Computed values

CaPb₂P₂ (space group P6₃/mmc, #194) | HSE | calculated direct gap Eg^dir: 0.81 eV | calculated energy gap including spin-orbit interaction: 0.53 eV | calculated direct gap Eg,dir with spin-orbit coupling included: 0.71 eV
LaAuGe₂ (space group Cmcm, #63) | r²SCAN | intraband plasma frequency: 3.46 eV | r.m.s. Fermi speed: 5.82 ×10⁵ m/s | ρλ: 26.7 ×10⁻¹⁶ Ω m² | ħω_p,min: 2.66 eV | Drude plasma energy (maximum over directions): 4.20 eV | ρλ product along the best axis: 19.8 ×10⁻¹⁶ Ω m²
La₂MgSn₉ (space group P4/mmm, #123) | r²SCAN | (ρλ)_max (worst transport axis): 14.2 ×10⁻¹⁶ Ω m²
FrK₂As (space group Fm3̄m, #225) | r2SCAN+rVV10 | E_f: -0.44 eV/atom